Calculated properties

[r2SCAN with the gap of HSE06, with independent particles] rhombohedral Y3RuO6 (R-3): extinction coefficient k of the film at 365 nm = 0.02, film refractive index at 365 nm = 2.22
[r2SCAN, with independent particles] HoZrCo4 (F-43m): extinction coefficient k of the film at 365 nm = 3.51, film refractive index at 365 nm = 2.13
[r2SCAN, with independent particles] tetragonal MnPt7 (P4/mmm): extinction coefficient k of the film at 365 nm = 3.31, film refractive index at 365 nm = 1.66
[r2SCAN, with independent particles] triclinic Pd13Te2 (P-1): extinction coefficient k of the film at 365 nm = 2.68, film refractive index at 365 nm = 1.63
[r2SCAN, with independent particles] Pm6BiO12 (R-3): extinction coefficient k of the film at 365 nm = 0.34, film refractive index at 365 nm = 2.17
[r2SCAN with the gap of HSE06, with independent particles] pyroxene-type BiGaO3: extinction coefficient k of the film at 365 nm = 0.00, film refractive index at 365 nm = 2.38
[r2SCAN with the gap of HSE06, with independent particles] orthorhombic La5Si3N9 (Cmce): extinction coefficient k of the film at 365 nm = 0.13, film refractive index at 365 nm = 3.12
[r2SCAN+rVV10, with independent particles] cubic CoPt3 (Pm-3m): extinction coefficient k of the film at 365 nm = 3.33, film refractive index at 365 nm = 1.68
[r2SCAN, with independent particles] tetragonal TbCoGa5 (P4/mmm): extinction coefficient k of the film at 365 nm = 3.64, film refractive index at 365 nm = 2.40
[r2SCAN, with independent particles] monoclinic Bi5Fe2O12 (C2/m): extinction coefficient k of the film at 365 nm = 0.73, film refractive index at 365 nm = 2.46
[r2SCAN+U with the gap of HSE06, with independent particles] triclinic V4O7F5 (P1): extinction coefficient k of the film at 365 nm = 0.41, film refractive index at 365 nm = 2.20
[r2SCAN, with independent particles] orthorhombic Sc3Sb2As (Immm): extinction coefficient k of the film at 365 nm = 2.31, film refractive index at 365 nm = 2.77
[r2SCAN, with independent particles] tetragonal Zr5BN4 (I4/m): extinction coefficient k of the film at 365 nm = 1.22, film refractive index at 365 nm = 2.32
[r2SCAN+U with the gap of HSE06, with independent particles] monoclinic ZnNiGe2O6 (C2/c): extinction coefficient k of the film at 365 nm = 0.00, film refractive index at 365 nm = 1.99
[r2SCAN, with independent particles] monoclinic V12O29 (C2/m): extinction coefficient k of the film at 365 nm = 0.71, film refractive index at 365 nm = 2.78
[r2SCAN, with independent particles] BaCu3As2 (C2/m): extinction coefficient k of the film at 365 nm = 1.87, film refractive index at 365 nm = 2.66
[r2SCAN+U with the gap of HSE06, with independent particles] R-phase BiFeO3: extinction coefficient k of the film at 365 nm = 0.09, film refractive index at 365 nm = 3.16
[r2SCAN with the gap of HSE06, with independent particles] rhombohedral Ba3Mn2O8 (R-3m): extinction coefficient k of the film at 365 nm = 0.00, film refractive index at 365 nm = 2.23
[r2SCAN with the gap of HSE06, with independent particles] ilmenite-type LiAsO3: extinction coefficient k of the film at 365 nm = 0.00, film refractive index at 365 nm = 1.87
[r2SCAN, with independent particles] monoclinic Ba4Nb25O40 (P2/m): extinction coefficient k of the film at 365 nm = 1.07, film refractive index at 365 nm = 2.27
[r2SCAN+U with the gap of HSE06, with independent particles] HfV2O6 (Pbcn): extinction coefficient k of the film at 365 nm = 0.54, film refractive index at 365 nm = 2.50
[r2SCAN with the gap of HSE06, with independent particles] orthorhombic Ba2Sc2O5 (Ima2): extinction coefficient k of the film at 365 nm = 0.00, film refractive index at 365 nm = 2.06
[r2SCAN, with independent particles] hexagonal ZrCrAs2 (P63mc): extinction coefficient k of the film at 365 nm = 2.42, film refractive index at 365 nm = 2.89
[r2SCAN, with independent particles] Ti3N2 (R-3c): extinction coefficient k of the film at 365 nm = 2.32, film refractive index at 365 nm = 2.25
[r2SCAN, with independent particles] Li2Ba3Pb5 (P4/mbm): extinction coefficient k of the film at 365 nm = 2.12, film refractive index at 365 nm = 1.94
[r2SCAN+rVV10 with the gap of HSE06, with independent particles] cubic GaSb: extinction coefficient k of the film at 365 nm = 1.78, film refractive index at 365 nm = 3.96
[r2SCAN, with independent particles] monoclinic Sc3SiTe2 (C2/m): extinction coefficient k of the film at 365 nm = 1.72, film refractive index at 365 nm = 2.77
[r2SCAN, with independent particles] tetragonal UNiAs2 (P4/nmm): extinction coefficient k of the film at 365 nm = 2.31, film refractive index at 365 nm = 2.77
[r2SCAN, with independent particles] tetragonal CaHfPt2 (P4/mmm): extinction coefficient k of the film at 365 nm = 1.40, film refractive index at 365 nm = 2.13
[r2SCAN, with independent particles] cubic TbS (Fm-3m): extinction coefficient k of the film at 365 nm = 0.48, film refractive index at 365 nm = 1.16
[r2SCAN, with independent particles] monoclinic Fe13Co2 (C2/m): extinction coefficient k of the film at 365 nm = 2.90, film refractive index at 365 nm = 2.97
[r2SCAN, with independent particles] L21 Co2MnSi: extinction coefficient k of the film at 365 nm = 3.71, film refractive index at 365 nm = 3.52